Relaxed structures from a DFT study of Ga on Al's site near the interface of Al2O3 on cation-terminated In0.5Ga0.5As(001)

They can include metastable forms and reference structures, such as a clean host or a free molecule. Learned potentials proposed many of the starting structures, and made any amorphous part.

A periodic cell (Al57As48Ga29H2In28O98), relaxed in r2SCAN:
262
Lattice="11.849 0 0 0 11.7451 0 0.4268 0.5867 31.418" pbc="T T T"
In 0.47 0.246 0.044
In 6.595 5.656 0.018
Ga 9.072 3.041 0.097
O 7.939 10.643 0.146
In 11.401 6.672 0.3
Ga 3.054 3.265 0.415
In 6.162 0.114 0.452
Ga 2.93 9.208 0.949
Ga 9.034 9.332 0.887
As 10.273 4.695 1.619
As 4.539 4.823 1.631
As 7.637 1.823 1.738
As 1.746 1.713 1.839
As 7.599 7.5 1.755
As 1.553 7.485 1.861
As 10.618 10.825 1.909
As 4.484 10.658 2.03
In 0.087 3.253 3.107
Ga 9.055 0.377 3.243
In 5.991 3.287 3.18
Ga 3.121 6.115 3.228
Ga 8.953 6.082 3.239
In 6.053 8.98 3.3
Ga 3.036 0.366 3.409
In 0.11 9.142 3.355
As 10.358 1.864 4.717
As 1.722 4.647 4.655
As 7.602 4.665 4.736
As 10.333 7.586 4.699
As 7.682 10.553 4.653
As 4.484 1.811 4.756
As 4.379 7.62 4.751
As 1.733 10.565 4.818
In 0.138 6.145 6.136
In 6.076 0.26 6.152
In 11.928 0.335 6.171
Ga 3.069 3.231 6.186
Ga 8.988 3.247 6.208
In 6.021 6.159 6.188
Ga 8.995 9.085 6.156
Ga 3.075 9.103 6.252
As 10.375 4.705 7.646
As 7.62 7.646 7.644
As 10.348 10.565 7.623
As 7.638 1.746 7.654
As 1.702 1.771 7.653
As 4.424 4.692 7.655
As 1.695 7.618 7.66
As 4.463 10.576 7.664
Ga 3.071 0.295 9.102
Ga 8.998 0.274 9.108
In 6.031 3.221 9.111
In 11.948 3.224 9.13
Ga 3.065 6.153 9.107
Ga 9.004 6.176 9.087
In 6.028 9.094 9.14
In 11.929 9.095 9.103
As 10.36 1.733 10.591
As 4.428 1.761 10.578
As 1.686 4.723 10.579
As 7.64 4.715 10.559
As 4.435 7.589 10.586
As 10.358 7.609 10.589
As 1.68 10.573 10.553
As 7.639 10.558 10.588
In 6.066 0.322 12.036
Ga 3.05 3.249 12.003
Ga 9.004 3.248 12.014
Ga 3.018 9.059 11.973
Ga 8.978 9.059 12.037
In 11.952 0.268 12.081
In 6.062 6.157 12.081
In 11.954 6.163 12.095
As 4.41 10.521 13.357
As 1.671 1.839 13.485
As 7.644 1.834 13.497
As 4.427 4.673 13.496
As 10.327 10.501 13.506
As 10.371 4.659 13.552
As 7.666 7.605 13.582
As 1.68 7.667 13.558
Ga 3.087 0.289 14.739
Ga 9.002 0.31 14.888
Ga 3.065 6.141 14.934
In 5.993 9.151 14.896
In 5.98 3.21 15.013
In 11.944 3.233 15.105
Ga 9.028 6.083 15.064
In 11.814 9.005 15.071
As 1.624 10.717 16.196
As 4.505 1.486 16.328
As 7.47 10.78 16.3
As 4.506 7.578 16.384
As 10.379 1.598 16.492
As 7.658 4.558 16.526
As 1.778 4.731 16.487
As 10.386 7.451 16.685
Ga 2.906 9.071 17.403
Ga 8.761 9.126 17.491
Ga 3.076 2.928 17.615
In 6.427 6.455 17.789
In 0.44 0.496 17.997
Ga 8.892 2.841 17.994
O 1.529 8.022 18.145
In 6.095 0.408 18.266
In 0.5 6.204 18.304
O 7.385 8.176 18.388
O 1.629 2.138 18.571
O 7.865 1.513 18.909
O 4.35 3.352 18.929
H 9.66 3.718 19.018
O 2.817 10.045 19.081
O 8.755 10.18 19.114
O 3.374 6.038 19.504
O 4.348 0.717 19.584
Al 1.362 9.007 19.58
O 5.734 10.261 19.666
O 0.737 4.633 19.76
Al 4.589 4.858 19.775
O 6.084 5.844 19.785
Al 7.23 9.313 19.754
O 11.506 9.341 19.827
O 11.689 11.762 19.93
Al 1.169 2.966 20.059
Al 10.207 10.649 20.109
Al 4.053 10.804 20.131
Al 4.395 2.266 20.55
O 11.807 6.968 20.463
Al 8.046 1.488 20.724
O 11.49 2.505 20.819
O 6.299 2.221 20.88
O 2.282 8.339 20.939
Al 3.111 6.83 20.989
O 9.609 0.502 21.088
O 2.625 2.942 21.065
Al 0.476 5.522 21.243
O 7.211 8.225 21.192
Al 11.021 8.347 21.329
O 4.773 4.043 21.364
Al 6.223 6.723 21.352
O 9.607 9.561 21.41
O 8.593 3.108 21.489
Al 11.46 0.835 21.595
O 3.21 10.636 21.789
Al 10.321 3.288 21.94
Al 6.738 3.707 21.893
O 7.377 11.935 21.886
O 2.144 5.674 21.99
O 4.572 6.926 21.975
O 4.329 1.221 22.147
O 10.974 4.918 22.227
O 1.272 0.939 22.363
Al 3.101 4.084 22.417
O 6.947 5.452 22.36
O 9.907 7.396 22.455
Al 8.511 8.562 22.489
O 0.353 9.045 22.516
Al 2.172 9.264 22.463
Al 6.014 1.104 22.563
Al 9.018 11.486 22.776
Al 2.899 12.132 22.786
O 10.9 11.441 22.997
O 11.038 2.356 23.268
O 6.539 2.709 23.338
Al 10.271 6.029 23.479
O 1.63 3.748 23.566
O 2.923 8.116 23.612
O 4.18 4.737 23.709
O 8.567 9.973 23.664
Al 1.05 2.067 23.77
Al 3.848 6.565 23.781
O 7.644 7.685 23.832
Al 11.809 10.213 23.815
O 8.882 1.169 23.908
Al 7.253 5.996 24.062
O 1.789 10.321 24.07
O 6.205 0.464 24.321
O 2.818 1.287 24.335
O 8.95 5.178 24.255
O 11.745 6.365 24.43
Al 7.378 1.773 24.547
Al 1.191 5.123 24.656
O 5.327 6.825 24.704
Al 10.334 1.698 24.904
Al 8.199 8.934 25.092
Al 2.4 8.96 25.082
O 12.118 1.436 25.216
Al 5.055 4.572 25.248
O 2.624 5.996 25.185
O 11.001 9.541 25.226
O 6.799 4.765 25.258
O 6.369 9.529 25.366
O 9.475 7.551 25.592
Al 8.554 4.133 25.73
Al 11.388 7.751 25.717
O 10.276 3.382 25.828
Al 6.102 11.217 25.775
Al 3.707 1.4 25.858
Al 5.402 8.159 25.876
O 7.865 2.496 26.018
O 4.578 2.991 26.01
O 9.766 0.496 26.239
O 1.097 4.306 26.234
O 1.232 8.314 26.206
O 3.725 8.733 26.21
O 4.587 11.735 26.47
O 8.58 9.696 26.697
Al 10.273 10.504 26.701
Al 0.729 1.004 26.822
Al 2.622 5.2 26.906
O 4.504 5.334 26.872
O 2.413 1.375 27.117
Al 11.521 3.676 27.099
O 11.129 6.485 27.062
Al 9.361 6.618 27.084
O 6.541 7.481 27.1
O 12.091 11.132 27.053
O 6.964 12.007 27.151
Al 8.464 1.255 27.343
O 8.662 5.027 27.29
Al 2.605 8.106 27.593
O 11.605 2.07 27.839
Al 4.763 3.596 27.788
O 1.913 6.482 27.941
Al 7.612 8.842 28.035
Al 5.566 6.316 28.131
O 2.999 3.937 28.239
O 10.806 9.416 28.202
Al 5.514 11.885 28.337
O 4.84 1.963 28.448
O 4.16 7.554 28.418
O 8.638 2.618 28.528
O 6.167 4.571 28.504
Al 12.119 6.206 28.466
O 8.844 7.461 28.475
O 6.01 9.75 28.451
Al 12.207 10.363 28.608
Al 3.16 1.467 28.743
Al 7.925 4.181 28.742
O 12.062 4.455 28.702
O 1.923 9.444 28.727
O 9.267 11.97 28.737
O 3.808 11.595 29.087
Ga 10.592 1.396 29.286
Al 1.716 3.794 29.518
Al 5.188 8.549 29.456
Al 9.968 8.468 29.467
O 8.402 9.492 29.533
O 6.195 7.105 29.74
O 11.4 7.153 29.696
O 11.883 11.709 29.727
Al 8.137 11.166 29.819
O 6.573 12.015 29.828
O 1.956 2.06 29.862
Al 2.98 10.315 29.853
O 8.292 4.711 30.444
O 4.155 9.263 30.665
O 10.706 2.422 30.794
O 2.122 4.698 30.928
H 4.53 3 31.006
O 10.469 8.859 31.166
O 2.182 10.832 31.314

A periodic cell (Al57As48Ga29H2In28O98), relaxed in r2SCAN:
262
Lattice="11.849 0 0 0 11.7451 0 0.4268 0.5867 31.418" pbc="T T T"
In 0.533 0.073 0.024
In 6.471 5.755 0.042
Ga 9.055 3.345 0.241
In 11.512 6.659 0.247
O 1.93 10.3 0.172
O 7.911 10.613 0.16
Ga 2.683 3.369 0.262
In 6.158 0.078 0.482
Ga 3.131 9.14 0.888
Ga 9.004 9.281 0.868
As 4.409 4.777 1.547
As 7.664 1.862 1.67
As 10.336 4.826 1.726
As 1.701 1.702 1.814
As 1.639 7.491 1.827
As 7.566 7.508 1.793
As 10.592 10.819 1.835
As 4.555 10.637 2.098
In 0.111 3.253 3.145
In 5.959 3.31 3.107
Ga 9.08 0.422 3.204
Ga 3.128 6.103 3.222
Ga 8.942 6.147 3.295
In 0.177 9.164 3.263
Ga 3.051 0.387 3.371
In 6.102 8.997 3.388
As 4.498 1.829 4.728
As 10.357 1.876 4.72
As 1.733 4.664 4.676
As 7.571 4.674 4.709
As 10.372 7.657 4.678
As 7.737 10.601 4.663
As 4.378 7.615 4.756
As 1.738 10.59 4.787
In 6.087 0.287 6.141
In 0.136 6.176 6.128
In 0.088 0.34 6.165
Ga 3.084 3.24 6.183
Ga 8.964 3.262 6.194
In 6.02 6.165 6.198
Ga 3.071 9.116 6.233
Ga 9.039 9.125 6.165
As 1.711 1.78 7.644
As 10.367 4.722 7.622
As 7.637 7.667 7.623
As 4.467 10.59 7.641
As 10.37 10.589 7.647
As 7.637 1.763 7.66
As 4.428 4.697 7.665
As 1.697 7.636 7.658
Ga 3.077 0.302 9.095
Ga 9.001 0.293 9.116
In 6.032 3.232 9.126
In 11.946 3.239 9.11
Ga 3.065 6.165 9.106
Ga 9.005 6.19 9.079
In 6.032 9.106 9.122
In 11.94 9.103 9.118
As 4.427 1.765 10.581
As 10.366 1.752 10.589
As 1.682 4.731 10.572
As 7.645 4.73 10.559
As 4.441 7.602 10.577
As 10.359 7.614 10.589
As 1.69 10.585 10.558
As 7.637 10.567 10.583
In 6.064 0.324 12.039
Ga 3.044 3.254 12.002
Ga 9.005 3.259 12.018
Ga 3.023 9.064 11.975
Ga 8.975 9.066 12.037
In 11.952 0.277 12.081
In 6.061 6.167 12.081
In 11.952 6.164 12.099
As 4.41 10.524 13.363
As 1.668 1.845 13.489
As 7.643 1.839 13.496
As 4.427 4.676 13.492
As 10.327 10.508 13.504
As 10.371 4.662 13.56
As 7.666 7.611 13.584
As 1.681 7.67 13.557
Ga 3.082 0.291 14.744
Ga 8.998 0.313 14.892
Ga 3.062 6.139 14.935
In 5.995 9.154 14.902
In 5.975 3.21 15.016
In 11.936 3.229 15.118
Ga 9.026 6.087 15.071
In 11.81 9.006 15.072
As 1.616 10.718 16.199
As 4.502 1.482 16.333
As 7.467 10.784 16.306
As 4.505 7.576 16.382
As 10.371 1.593 16.508
As 7.657 4.553 16.531
As 1.779 4.724 16.489
As 10.386 7.451 16.689
Ga 2.904 9.069 17.398
Ga 8.76 9.127 17.494
Ga 3.068 2.916 17.625
In 6.422 6.45 17.791
In 0.429 0.48 18.018
Ga 8.879 2.829 18.015
O 1.528 8.015 18.133
In 6.085 0.404 18.28
In 0.508 6.193 18.307
O 7.382 8.172 18.383
O 1.617 2.127 18.577
O 7.849 1.507 18.934
O 4.342 3.331 18.936
H 9.641 3.712 19.038
O 2.813 10.039 19.078
O 8.747 10.181 19.118
O 3.36 6.013 19.501
O 4.34 0.706 19.6
Al 1.359 8.997 19.57
O 5.731 10.256 19.668
O 0.72 4.615 19.759
Al 4.582 4.84 19.776
O 6.074 5.832 19.781
Al 7.226 9.304 19.754
O 11.504 9.335 19.811
O 11.674 11.762 19.957
Al 1.154 2.951 20.066
Al 10.2 10.645 20.12
Al 4.046 10.792 20.138
O 11.802 6.954 20.457
Al 4.379 2.248 20.573
Al 8.02 1.478 20.754
O 11.477 2.497 20.835
O 6.279 2.204 20.907
O 2.28 8.319 20.921
Al 3.1 6.805 20.988
O 9.588 0.493 21.118
O 2.609 2.921 21.073
Al 0.459 5.505 21.243
O 7.208 8.213 21.187
Al 6.215 6.712 21.349
Al 11.019 8.336 21.317
O 4.758 4.027 21.366
O 9.61 9.539 21.4
O 8.573 3.094 21.515
Al 11.446 0.837 21.631
O 3.205 10.62 21.789
Al 6.717 3.694 21.915
O 7.355 11.935 21.931
Al 10.305 3.276 21.955
O 2.128 5.65 21.985
O 4.562 6.906 21.967
O 4.302 1.204 22.184
O 10.957 4.905 22.227
O 1.256 0.924 22.406
Al 3.082 4.066 22.421
O 6.931 5.442 22.363
Al 2.176 9.24 22.444
O 9.913 7.389 22.455
Al 8.515 8.556 22.485
O 0.357 9.05 22.493
Al 5.984 1.088 22.612
Al 8.996 11.502 22.809
Al 2.877 12.093 22.83
O 10.881 11.445 23.033
O 11.021 2.332 23.28
O 6.513 2.699 23.367
Al 10.263 6.022 23.481
O 1.627 3.733 23.589
O 2.906 8.079 23.592
O 4.181 4.716 23.698
O 8.567 9.972 23.657
Al 1.053 2.052 23.824
Al 3.849 6.54 23.794
O 7.639 7.694 23.823
Al 11.821 10.207 23.797
O 8.848 1.173 23.96
O 1.81 10.312 24.048
Al 7.213 6.013 24.065
O 8.931 5.19 24.256
O 6.17 0.457 24.388
O 2.787 1.252 24.384
O 11.753 6.344 24.419
Al 7.332 1.772 24.596
Al 1.215 5.12 24.68
O 5.364 6.814 24.661
Al 10.317 1.701 24.916
Al 2.416 8.942 25.059
Al 8.195 8.944 25.085
Al 5.051 4.513 25.228
O 6.792 4.75 25.25
O 2.657 5.957 25.21
O 11.007 9.523 25.192
O 12.09 1.518 25.299
O 6.374 9.543 25.372
O 9.475 7.563 25.562
Al 8.522 4.154 25.723
Al 11.399 7.746 25.676
O 10.225 3.38 25.82
Al 5.441 8.139 25.845
Al 3.664 1.392 25.922
Al 6.063 11.208 25.861
O 4.628 2.935 25.982
O 7.831 2.507 26.068
O 3.761 8.677 26.147
O 1.245 8.292 26.174
O 9.74 0.499 26.288
O 1.088 4.287 26.253
O 4.549 11.736 26.559
O 8.594 9.707 26.686
Al 10.291 10.49 26.664
Al 0.701 1.018 26.907
O 4.548 5.293 26.853
O 12.088 11.122 26.938
Al 11.491 3.68 27.043
Al 2.65 5.054 26.987
O 11.14 6.54 27.036
Al 9.373 6.664 27.068
O 6.595 7.465 27.06
O 2.365 1.442 27.163
O 6.932 12.015 27.223
Al 8.409 1.238 27.321
O 8.678 5.066 27.276
Al 2.68 7.999 27.53
Al 4.842 3.611 27.76
O 11.525 2.098 27.903
O 1.945 6.397 27.928
Al 7.613 8.856 28.039
Al 5.602 6.333 28.108
O 3.098 3.771 28.206
O 10.845 9.421 28.15
Al 12.138 6.218 28.422
O 4.206 7.484 28.357
O 6.017 9.735 28.414
Al 0.556 10.168 28.355
Al 5.373 12.003 28.416
O 4.905 2.033 28.485
O 8.634 2.719 28.534
O 6.215 4.628 28.52
O 8.867 7.479 28.484
O 2.104 9.328 28.579
O 11.786 4.502 28.655
Al 3.066 1.884 28.796
Al 7.95 4.335 28.765
O 9.296 12.118 28.882
Ga 10.195 1.927 29.211
O 3.679 11.866 29.211
Al 10.013 8.5 29.445
Al 5.106 8.603 29.391
O 8.465 9.558 29.478
O 0.914 11.281 29.626
O 6.194 7.193 29.728
O 11.482 7.21 29.657
Al 2.701 10.562 29.846
Al 8.116 11.196 29.829
O 1.681 2.17 29.948
O 6.542 12.018 29.857
Al 0.668 3.614 30.045
O 8.301 4.844 30.467
O 4.056 9.373 30.531
O 10.846 2.913 30.645
H 4.125 3.319 30.678
O 1.521 4.739 31.07
O 10.458 8.815 31.169

A periodic cell (Al57As48Ga29H2In28O98, charge -1, net moment 1 μB), relaxed in r2SCAN:
262
Lattice="11.849 0 0 0 11.7451 0 0.4268 0.5867 31.418" pbc="T T T"
In 0.435 0.265 0.032
Ga 9.131 3.021 0.071
O 7.965 10.654 0.13
In 11.386 6.67 0.327
In 6.191 0.114 0.448
Ga 3.04 3.362 0.462
Ga 9.025 9.331 0.925
Ga 2.918 9.22 0.96
As 10.243 4.707 1.641
As 7.626 1.87 1.723
As 4.466 4.975 1.66
As 1.718 1.749 1.826
As 7.538 7.569 1.775
As 1.512 7.526 1.893
As 10.597 10.862 1.917
As 4.473 10.69 2.026
In 0.071 3.285 3.122
In 5.939 3.378 3.109
Ga 9.015 0.41 3.243
Ga 8.897 6.144 3.228
Ga 3.032 6.12 3.284
In 6.043 9.034 3.335
Ga 3.017 0.411 3.392
In 0.078 9.189 3.368
As 4.466 1.872 4.733
As 10.327 1.894 4.722
As 1.648 4.673 4.731
As 7.566 4.696 4.725
As 10.299 7.627 4.713
As 7.65 10.614 4.699
As 4.335 7.665 4.761
As 1.72 10.606 4.823
In 6.037 0.331 6.156
In 11.905 0.368 6.166
Ga 3.045 3.258 6.193
Ga 8.954 3.284 6.201
In 5.986 6.196 6.171
In 11.925 6.19 6.171
Ga 8.964 9.124 6.166
Ga 3.056 9.141 6.262
As 10.329 10.599 7.635
As 1.681 1.794 7.666
As 7.612 1.79 7.672
As 4.403 4.725 7.662
As 10.326 4.737 7.671
As 1.668 7.654 7.676
As 7.59 7.67 7.651
As 4.439 10.625 7.676
Ga 3.045 0.324 9.114
Ga 8.977 0.308 9.108
In 6.008 3.263 9.121
In 11.923 3.256 9.123
Ga 3.042 6.184 9.107
Ga 8.961 6.204 9.103
In 6.004 9.13 9.132
In 11.907 9.129 9.111
As 4.408 1.792 10.588
As 10.342 1.763 10.599
As 1.667 4.748 10.584
As 7.614 4.742 10.589
As 4.416 7.621 10.59
As 10.334 7.637 10.597
As 1.66 10.598 10.573
As 7.621 10.583 10.593
In 6.049 0.348 12.032
Ga 3.031 3.274 12.006
Ga 8.988 3.271 12.022
Ga 3 9.081 11.977
Ga 8.959 9.085 12.041
In 11.93 0.295 12.085
In 6.037 6.191 12.089
In 11.934 6.188 12.092
As 4.398 10.542 13.361
As 7.632 1.85 13.504
As 1.658 1.858 13.492
As 4.41 4.696 13.503
As 10.312 10.523 13.516
As 10.361 4.68 13.56
As 7.654 7.626 13.593
As 1.666 7.683 13.564
Ga 3.075 0.305 14.74
Ga 8.991 0.331 14.896
Ga 3.049 6.157 14.939
In 5.982 9.173 14.898
In 5.968 3.229 15.007
In 11.936 3.253 15.107
Ga 9.017 6.1 15.068
In 11.802 9.022 15.07
As 1.615 10.728 16.201
As 4.505 1.496 16.323
As 7.468 10.788 16.309
As 4.499 7.593 16.384
As 10.377 1.615 16.498
As 7.647 4.569 16.528
As 1.773 4.742 16.495
As 10.382 7.462 16.689
Ga 2.899 9.08 17.402
Ga 8.761 9.132 17.495
Ga 3.079 2.934 17.61
In 6.418 6.468 17.786
In 0.434 0.503 18.003
Ga 8.889 2.857 17.995
O 1.532 8.023 18.149
In 6.099 0.415 18.26
In 0.491 6.209 18.307
O 7.386 8.181 18.391
O 1.637 2.137 18.569
O 7.878 1.513 18.904
O 4.357 3.347 18.926
H 9.65 3.741 19.02
O 2.82 10.044 19.086
O 8.764 10.177 19.124
O 3.391 6.034 19.505
O 4.353 0.71 19.576
Al 1.371 9.005 19.586
O 5.738 10.252 19.675
O 0.754 4.63 19.76
Al 4.603 4.851 19.774
O 6.095 5.84 19.782
Al 7.236 9.313 19.761
O 11.514 9.332 19.835
O 11.703 11.754 19.937
Al 1.18 2.962 20.056
Al 10.22 10.645 20.116
Al 4.061 10.798 20.132
Al 4.403 2.257 20.544
O 11.815 6.959 20.467
Al 8.06 1.475 20.718
O 11.498 2.499 20.803
O 6.31 2.205 20.869
O 2.292 8.33 20.94
Al 3.126 6.823 20.991
O 9.623 0.493 21.088
O 2.637 2.935 21.063
Al 0.492 5.514 21.245
O 7.223 8.216 21.193
Al 11.032 8.34 21.335
O 4.788 4.03 21.36
Al 6.236 6.714 21.352
O 9.616 9.558 21.419
O 8.605 3.096 21.482
Al 11.469 0.836 21.609
O 3.224 10.621 21.792
Al 10.333 3.279 21.931
Al 6.747 3.69 21.886
O 7.388 11.911 21.866
O 2.16 5.665 21.989
O 4.586 6.917 21.977
O 4.341 1.205 22.135
O 10.99 4.905 22.225
O 6.959 5.435 22.349
O 1.291 0.925 22.355
Al 3.114 4.073 22.418
Al 6.026 1.082 22.547
O 9.92 7.384 22.453
Al 8.521 8.547 22.493
O 0.366 9.031 22.521
Al 2.184 9.251 22.469
Al 9.03 11.458 22.768
Al 2.915 12.117 22.783
O 10.912 11.42 22.999
O 11.057 2.317 23.237
O 6.55 2.685 23.324
Al 10.289 6.02 23.481
O 1.64 3.735 23.561
O 2.934 8.101 23.614
O 4.194 4.722 23.706
O 8.572 9.952 23.668
Al 1.077 2.048 23.768
Al 3.857 6.549 23.786
O 7.654 7.66 23.826
Al 11.821 10.196 23.825
O 8.893 1.152 23.884
Al 7.274 5.969 24.052
O 1.804 10.308 24.072
O 8.967 5.148 24.225
O 2.835 1.283 24.325
O 6.218 12.18 24.298
O 11.766 6.347 24.428
Al 7.388 1.745 24.531
Al 1.21 5.104 24.663
O 5.335 6.796 24.711
Al 10.354 1.66 24.88
Al 2.415 8.946 25.087
Al 8.206 8.905 25.096
O 12.137 1.397 25.199
O 6.82 4.738 25.24
O 2.644 5.975 25.189
O 11.012 9.513 25.228
Al 5.071 4.571 25.252
O 6.374 9.501 25.353
O 9.493 7.514 25.576
Al 8.584 4.098 25.696
Al 11.408 7.73 25.723
O 10.306 3.349 25.787
Al 6.1 11.189 25.754
Al 3.72 1.391 25.856
Al 5.412 8.133 25.886
O 7.885 2.466 25.997
O 4.594 2.98 26.003
O 1.118 4.281 26.232
O 1.249 8.295 26.204
O 3.739 8.717 26.21
O 9.78 12.195 26.2
O 4.586 11.71 26.44
O 8.588 9.658 26.698
Al 10.281 10.47 26.713
Al 0.742 0.974 26.814
Al 2.642 5.181 26.92
O 4.53 5.317 26.883
O 12.1 11.103 27.048
O 2.424 1.358 27.109
Al 11.534 3.652 27.088
O 11.152 6.473 27.067
Al 9.384 6.593 27.079
O 6.566 7.454 27.086
O 6.967 11.976 27.122
O 8.711 4.988 27.246
Al 8.486 1.19 27.302
Al 2.621 8.087 27.603
O 11.613 2.043 27.815
Al 4.795 3.574 27.789
O 1.922 6.464 27.943
Al 7.616 8.802 28.045
Al 5.608 6.292 28.144
O 3.025 3.92 28.242
O 10.816 9.387 28.207
Al 5.53 11.841 28.335
O 4.856 1.934 28.432
O 4.176 7.535 28.412
O 6.008 9.729 28.446
O 8.738 2.548 28.462
O 6.233 4.526 28.469
Al 12.129 6.187 28.485
O 8.861 7.433 28.466
Al 12.213 10.344 28.613
Al 3.175 1.448 28.739
Al 8.004 4.111 28.687
O 12.075 4.429 28.69
O 1.933 9.427 28.728
O 9.283 11.899 28.694
O 3.819 11.571 29.071
Ga 10.568 1.385 29.251
Al 1.733 3.779 29.521
Al 9.972 8.443 29.482
Al 5.195 8.523 29.472
O 8.399 9.457 29.536
O 6.222 7.091 29.719
O 11.412 7.143 29.709
O 11.883 11.697 29.709
Al 8.153 11.136 29.813
O 6.597 11.999 29.812
O 1.972 2.047 29.853
Al 2.984 10.304 29.858
O 8.487 4.621 30.314
O 4.153 9.249 30.671
O 10.752 2.36 30.792
O 2.092 4.719 30.916
H 4.516 3.099 31.04
O 10.452 8.849 31.183
O 2.183 10.847 31.306
In 7.115 6.146 31.406
